DFT results

compound	symmetry	system	functional	work function [eV]
Mo11 Ti1(010)	Cmmm	13.2 Å film	DFT-PBEsol	4.65
pentamagnesium digallide(001)	C2/c	6.8 Å film	DFT (LDA)	3.55
Ca4 La1(112̄0)	R3̄m	7.6 Å film	vdW-DF3-opt2	2.94
Nb1 Si1 Zr1(010)	Pnma	5.4 Å film	DFT (r2SCAN)	3.60
Pd5Zn2Si	Pbam	(100) surface, 8.1 Å film	DFT-PBEsol	4.54
Ru3RhAl4	I4/mmm	(100) surface, 6.3 Å film	DFT (LDA)	4.88
Ge2 La1 Rh4(001)	P4₂/mnm	9.7 Å film	r2SCAN+SOC	4.06
TiSi	Cmmm	(100) surface, 5.4 Å film	hybrid DFT (HSE06)	3.94